DFT results

At the PBEsol level, GaSc4InN6 (space group P3m1) shows an electron effective mass m* of 0.31 m₀.
At the WC level, lithium oxide bromide antiperovskite (remark: doubtful) shows an electron effective mass m* of 0.40 m₀.
According to HSE06, Ca2OPo (space group #129) has an electron effective mass m* of 0.32 m₀.
At the r²SCAN level, Pb3SnSTe3 (space group #160) shows an electron effective mass m* of 0.15 m₀.
According to PBEsol, ordered MgP0.5As1.5 (space group #36) has an electron effective mass m* of 0.42 m₀.
According to HSE06, Ag2HgZrS2TeSe (space group #1) (remark: doubtful) has an electron effective mass m* of 0.68 m₀.
At the r2SCAN+D4 level, In5As3S2O (space group #25) shows an electron effective mass m* of 0.10 m₀.
According to LDA, NaAlSnTeSe3 (space group #1) has an electron effective mass m* of 0.49 m₀.
At the PBEsol level, ordered Cd0.5Mg0.5S0.25Te0.75 (space group #156) shows an electron effective mass m* of 0.14 m₀.
At the r²SCAN level, ordered Mg0.25Cd0.5Zn0.25Se (space group #25) shows an electron effective mass m* of 0.14 m₀.
According to LDA, MgCdHgZnTe4 (space group Pm) has an electron effective mass m* of 0.05 m₀.
At the PBEsol level, CsGaSe2 (space group #15) (remark: doubtful) shows an electron effective mass m* of 0.62 m₀.